Q: What does DFT-r2SCAN give for the Nb-Co-Ni compound NbCo$_{4}$Ni [F$\bar{4}$3m, No. 216]?
A: The magnetization M is 1.0 μB/atom.

Q: What does DFT-r2SCAN give for AcPdPtO$_{6}$ (actinium palladium platinum oxide) [P$\bar{3}$1c, No. 163]?
A: The magnetization M is 0.1 μB/atom.